Simulation summary

We ran RPBE on diffusion of the interstitial O along the Σ3 (112)[1-10] symmetric tilt grain boundary in CsCl-type RhAl (remark: not checked against measurements) and found that its migration barrier in the easiest direction minus the bulk's, plus the segregation energy is -0.53 eV.
We ran HSE06 hybrid DFT on the point defect Coᵢ in zinc-blende Si₀.₅Ge₀.₅ in F-43m (an ordered alloy, charge 0, spin 3/2, about Td symmetry, nucleus: Si with 4 Ge at 2.41 to 2.44 Å and 1 Co at 2.44 Å, 2.44 Å from the atom with the most spin, mean of 4 alike) (remark: the isotropic part lacks core polarization) and found that its weakest principal silicon-29 hyperfine coupling is -10.3 MHz, its middle principal silicon-29 HFC value by magnitude is -11.4 MHz and its ²⁹Si principal hyperfine coupling constant of largest magnitude is -11.4 MHz.
When the point defect Ba_Mo in rhombohedral MoS₂ is calculated with HSE06 hybrid DFT, the zero-phonon line (ZPL) for hole capture at q = -2 is 0.91 eV, the relaxation energy for hole capture in charge state -2 is 0.05 eV, the photoluminescence peak energy for radiative recombination of a valence-band hole with the defect in charge state -2 is 0.86 eV and the emission FWHM at 300 K for hole capture in charge state -2 is 0.12 eV.
When an O atom (bonded to 1 In and 3 Zn; 3.64 Å from the defect) at interstitial H (charge +1; as a hydroxyl; nearest metals Ga at 2.4 Å, Zn at 2.6 Å, In at 2.7 Å, Ga at 3.2 Å and Zn at 3.3 Å) in reduced-density amorphous InGaZnO₄ (ρ = 4.75 g cm⁻³) is calculated with HSE06 on r2SCAN geometries (remark: such values missed their lab check; a learned potential made the glass; includes a lasting rearrangement of the glass), the ¹⁷O quadrupolar coupling constant C_Q is -3.06 MHz.
When a surface O atom (bonded to 2 Ga, and to Ga of the adsorbate; 1.7 Å below the adsorbate-free surface's top heavy atom) beside the adsorbed product of the step O-H* + GaEt3 → O-GaEt2* + C2H6 on (010)-oriented β-Ga₂O₃ with a hydroxylated surface (terminal OH: 5.8 × 10¹⁴ cm⁻², bridging OH: 5.8 × 10¹⁴ cm⁻²) (surface coverage 0.73 nm⁻²) is calculated with HSE06 ΔSCF on r2SCAN+rVV10 geometries (remark: its lab check passed, but had no case like this; the product may have lower forms), the O 1s BE (vs. E_vac of the adsorbate-free surface, one-point calibration to experiment) is 535.93 eV and the XPS chemical shift of O 1s from the substrate component is 0.17 eV.
We ran optB88-vdW//rev-vdW-DF2 on the elementary step Al(acac)* → Al* + acac* at the Al/Ru-terminated RuAl(110) surface (acac: acetylacetonate) (remark: the same calculation in rev-vdW-DF2 missed its lab check; a much lower path may exist; DFT didn't follow the whole path) and found that its forward barrier E_a,fwd, referenced to the adsorbed reactant is 1.33 eV.
When an F atom (bonded to Mo; F-Mo 1.81 Å; one of 2 alike) of intact adsorbed MoF6 on clean m-HfO₂(001) (surface coverage 0.95 nm⁻²) is calculated with r2SCAN ΔSCF on r2SCAN+rVV10 geometries (remark: not checked against measurements; the surface is metastable, as it has a lower form; partly dissociated, with a bond stretched by over 18%; at best metastable, as a reacted form is lower; a bond of the surface opens; less sure, as electrons probably drifted into a level that the hole pulls down), the chemical shift ΔE_b of the fluorine 1s binding energy relative to fluorine bonded to molybdenum in MoF₆ vapour is -1.86 eV and the F 1s BE shift due to final-state effects, referenced to F bound to Mo in MoF₆ vapor is -1.63 eV.
We ran BEEF-vdW on rev-vdW-DF2 geometries on an ordered monolayer of the amine C6H7N (R-NH2 → RNH2*, R = phenyl) on bare MgO(100) (3.25 molecules per nm², 2 per cell) (remark: this kind of calculation missed its lab check; such changes were mostly too negative) and found that its work function shift ΔΦ on coating (vacuum-level step, excluding band bending) is -0.59 eV.
We ran HSE06 (relaxed in HSE06) on V_O in a-Ga-Zn-O (Ga:Zn = 2:1) (n = 32 electron-trap sites, E_F = E_CBM) (remark: a learned potential made the glass; not checked against measurements) and found that its site fraction with stable q = +2 is 9 %.
We ran r2SCAN on r2SCAN+rVV10 geometries on the reaction C=C + HBr → C(Br)-CH of one molecule with one C=C bond in hydrogenated amorphous carbon (a-C:H) with 36% H (modelled as C96H54) (at one 1.34 Å bond picked as typical, with the attacked C bonded to 1 H and 2 C, and the double bond's other C to 3 C at angles of 113° and 127° to the bond) (remark: barely checked against measurements; the glass is a bond-switching model; probably about 0.2 eV too low, to judge by coupled cluster on molecules; the highest of 2 saddles) and found that its energy of the activated complex relative to the free gas and the bare glass is 1.99 eV.
We ran RPBE ΔSCF on r2SCAN+rVV10 geometries on a surface Si atom (bonded to 2 Si and 3 Ti, and to C of the adsorbate; level with the adsorbate-free surface's top heavy atom) beside intact adsorbed COS on clean C54-TiSi₂(001) (surface coverage 0.64 nm⁻²) (remark: its lab check passed, but had no case like this; the thin slab distorts; the surface is metastable, as it has a lower form; partly dissociated, with a bond stretched by over 18%) and found that its E_B(Si 2p3/2) (E_F = 0, calibrated to one experimental line) is 99.46 eV and its XPS chemical shift of Si 2p3/2 from the substrate component is 0.38 eV.
We ran r2SCAN meta-GGA on an H atom (neighbours Ga at 1.52 Å (which has 3 O); nearest O at 2.38 and 2.56 Å) at interstitial H (charge -1; as H on metal; nearest metals Ga at 1.5 Å, Ga at 2.8 Å, Ga at 3.0 Å, Ga at 3.3 Å and In at 3.4 Å) in amorphous In-Ga oxide (In:Ga = 1:2) (remark: such values missed their lab check, which had only other elements; a learned potential made the glass; usually not the lowest form at this charge) and found that its electric quadrupole coupling constant C_Q of the ²H nucleus is 0.088 MHz and its η (EFG) is 0.02.